* Ba4AuBi2As2 (C2/m): r2SCAN+rVV10 field gradient Vzz (Au) -63.9 ×10²¹ V/m², field gradient's asymmetry (Au) 0.08
* rhombohedral BTO (R3m), interstitial Cu, at the defect's most favorable μ limit: r2SCAN with HSE06 band edges (remark: further charges may be stable) formation energy with Fermi level in mid gap 2.77 eV
* C15 ZrCo2 (Fd-3m): r2SCAN spin wave stiffness 196 meV Å², exchange stiffness 3.8 pJ/m
* Ba2SrTeO6 (R-3), native O interstitial: r2SCAN with HSE06 band edges classical barrier to nonradiative capture (hole capture at charge -2) 1.19 eV